Fe₂CoPt in Immm, (010)-oriented surface, 8.5 Å film by PBE -> work function 5.05 eV
HfVSi₄ in Amm2, (010)-oriented surface, 3.6 Å film by PBE -> work function 4.53 eV
Si₃CGe₂ in P3m1, (112̄0)-oriented surface, 5.4 Å film by PBE -> work function 4.71 eV
hcp Cd in P63/mmc, (10-10) surface, 5.1 Å film by PBEsol -> work function 4.10 eV; vs experiment: Cd (hexagonal close packed, P63/mmc): work function 4.22 eV
rock-salt YBi in Fm-3m, (110) surface, 13.2 Å film by r2SCAN -> work function 3.83 eV
TiMoCo2Si2 in Pmn21, (100) surface, 7.2 Å film by revPBE -> work function 4.14 eV
AgCuAl₂ in P4mm, (110)-oriented surface, 4.0 Å film by PBEsol -> work function 4.40 eV
TiN, (001)-oriented surface, 8.4 Å film by PBEsol -> work function 2.85 eV; vs experiment: TiN (Fm-3m): work function 3.74 eV (approximate value)